{"formula": "W", "sg": "No. 229", "case": "periodically ordered alloy containing 1 Li_W per 16 W lattice sites, charge-neutral W15Li cell with Pm-3m symmetry, uniaxial tensile loading along [100], all other stress components relaxed to zero", "xc": "r2SCAN meta-GGA", "E_strain at tensile strain ε = 15% [meV/atom]": 264.3, "E_strain at tensile strain ε = 17.5% [meV/atom]": 326.3}